Compound	Space group	Functional	Result
PbCd15Ge16N32	No. 1	r2SCANh	calculated band gap 1.27 eV
LaInPb6	No. 225	r2SCAN	volume 30.4 Å³ per atom
Li2(NH3)2AsH	No. 1	vdW-DF3-opt2	formation energy -0.37 eV per atom
Ce4C3N	No. 221	r2SCAN	formation energy -0.58 eV per atom
Mg15BePbSi15As24P8	No. 1	r2SCANh	volume 22.6 Å³ per atom
HfNb2O6 (110) surface	No. 136	r2SCAN	adsorption energy of whole H2 in r2SCAN -0.21 eV
CaGeN2	No. 166	HSE06	calculated least direct gap 3.21 eV; calculated band gap with spin-orbit coupling 3.21 eV; density 5.26 g/cm³; energy above competing phases 330 meV/atom
Ni7Pt2B8	No. 12	r2SCAN	density 9.83 g/cm³; energy above competing phases 31 meV/atom; cohesive energy 5.72 eV/atom; states at Fermi level 0.29 per eV per atom
In7GaS8	No. 6	r2SCAN+rVV10	formation energy -0.70 eV per atom
Lu15In4NbN20	No. 160	r2SCAN	net magnetic moment 0.00 μB per atom
Sr7Mg5Si8O28	P1	MS2	formation energy -3.00 eV per atom
Na4(BH4)3Br	I-42m	r2SCAN+rVV10	density 1.73 g/cm³; energy above competing phases 0 meV/atom; cohesive energy 3.18 eV/atom